| Crystal | Symmetry | Case | Functional | Shortest distance between the two Ti atoms [Å] |
|---|---|---|---|---|
| In3PdTi2Zr10 | Pmm2, orthorhombic | closely spaced dopants | r2SCAN meta-GGA | 2.933 |